{"compound": "ThHg2Cd", "space_group": "Fm-3m", "method": "DFT (r2SCAN)", "PDOS(EF) of thorium 6d orbitals per eV per atom of Th": 0.59, "PDOS(EF) of thorium 5f orbitals per eV per atom of Th": 0.36, "PDOS(EF) of mercury 5d orbitals per eV per atom of Hg": 0.016, "PDOS(EF) of cadmium 4d orbitals per eV per atom of Cd": 0.006}
{"compound": "EuGe(BO3)2", "space_group": "R-3", "method": "hybrid DFT (HSE06)", "calculated energy band gap [eV]": 2.43}
{"compound": "ZrTaSi", "space_group": "Pnma", "method": "DFT (r2SCAN)", "interband ε2 at 3 eV": 14, "interband ε2 at 5 eV": 10}
{"compound": "Ba2OI2", "space_group": "Ibam", "method": "r²SCAN+rVV10", "electron mass parallel to the c-axis [mₑ]": 0.42, "me*[010] [mₑ]": 0.49, "electron effective mass me* along the a direction [mₑ]": 0.80}
{"compound": "ZnSc4Se3", "space_group": "Cmmm", "method": "DFT (r2SCAN)", "unscreened Drude ħω_p [eV]": 2.80, "unscreened plasma energy (minimum over polarisation directions) [eV]": 2.48, "energy of the lowest-lying plasmon [eV]": 17.42, "−ε1/ε2 at 633 nm": 0.09, "solar absorptivity of the opaque material [%]": 52, "daylight transmittance of a 10 nm film [%]": 45}
{"compound": "Fe2Co2Al intermetallic", "space_group": "R-3m", "method": "DFT (r2SCAN)", "average volume per atom [Å³/atom]": 11.6}
{"compound": "TlCeW2O8 (thallium cerium tungsten oxide)", "space_group": "C2/c", "method": "r²SCAN+U", "absolute value of the spin moment μS at the Ce site (SOC included) [μB]": 0.93}
{"compound": "Sr2Pt3O8 (strontium platinum oxide)", "space_group": "R-3m", "method": "DFT (r2SCAN)", "energy spacing of the two uppermost valence bands [eV]": 0.94}